First-principles data

formula	space group	functional	V/N [Å^3/atom]
ordered Cd$_{0.5}$Hg$_{0.25}$Zn$_{0.25}$S	Pmm2	GGA-PBEsol	23